DFT results

Compound, Functional, Remark, Static dielectric constant
amorphous 72.6Al2O3–23ZrO2–4.4Ta2O5 (mol%), r2SCAN meta-GGA, a learned potential made the glass, 11.1